{"compound": "LaAuIn", "space_group": "Imm2", "method": "DFT (r2SCAN)", "incompressibility [GPa]": 72}